## magnesium selenate (MgSeO4) (space group I-4, No. 82)
HSE06 hybrid DFT results
a: 5.429 Å
lattice parameter c: 7.839 Å